DFT results

compound  symmetry  system  theory  remark  result
YFeCrSi2  I-4m2  (100) surface, 5.8 Å film  r²SCAN  -  density of states within about 0.2 eV of the Fermi energy 0.622 states/eV per atom; spin polarization near E_F 6.49 %; largest on-site spin moment 3.285 μ_B
Zr5TiC6  C2/m  (100) surface, 13.8 Å film  PBEsol  -  density of states within about 0.2 eV of the Fermi energy 0.138 states/eV per atom
Ti2TaFe  P4/mmm  (110) surface, 6.3 Å film  PBEsol  -  density of states within about 0.2 eV of the Fermi energy 0.921 states/eV per atom
LaNiGa3  I-4m2  (100) surface, 6.3 Å film  HISS+SOC  doubtful  density of states within about 0.2 eV of the Fermi energy 0.444 states/eV per atom
HfTi2Sb  Cmcm  -  LDA  -  density of states within about 0.2 eV of the Fermi energy 0.788 states/eV per atom
BaAuGa2  -  (001) film, about 14 Å thick (on the ordered crystal's own axes), with In for the outermost Ga  r²SCAN  -  density of states within about 0.2 eV of the Fermi energy 0.611 states/eV per atom
Ti3NSe  Cmcm  (110) surface, 12.2 Å film  HSE06  -  density of states within about 0.2 eV of the Fermi energy 0.371 states/eV per atom
Ru4Rh3  P6_3/m  (0001) surface, 10.7 Å film  PBEsol  -  density of states within about 0.2 eV of the Fermi energy 1.313 states/eV per atom